Q: What does LAK on r2SCAN geometries give for an O atom (bonded to 4 In at 2.10 to 2.29 Å) in amorphous In-Ga-Zn oxide (In:Ga:Zn = 4:1:1) (defect-free, quenched sample 4) (remark: such values missed their lab check; a learned potential made the glass; the sign means little, as η is near 1)?
A: The ¹⁷O quadrupole coupling constant (C_Q) is -1.91 MHz.

Task: estimate the rev-vdW-DF2 result for a vanadium-for-hafnium substitution in an isolated 1T-phase HfSe2 monolayer.
Answer: q at EF = E_VBM + Eg/2 -1 e